DFT results

compound; space group; system; functional; result; experiment
CaCu2SiO4; I-42m, No. 121; -; HSEsol; V/N 11.6 Å3/atom; -
CaO; -; uniaxial [110] strain of +1.5%; HSE06+BSE; "lowest direct exciton binding energy 0.475 eV; lowest bright exciton energy 5.098 eV; 589 nm refractive index with excitonic contributions included 2.012"; unstrained CaO (lime, cubic, Fm-3m): refractive index = 1.837 (at 589 nm)